Task: estimate the r²SCAN result for TmNi2Si2 [I4/mmm].
Answer: atomic volume 14.4 A^3/atom

Q: What does PBEsol give for Si(111) terminated with 2/3 ML CN and 1/3 ML CF3?
A: The E_graft is 0.341 eV per site.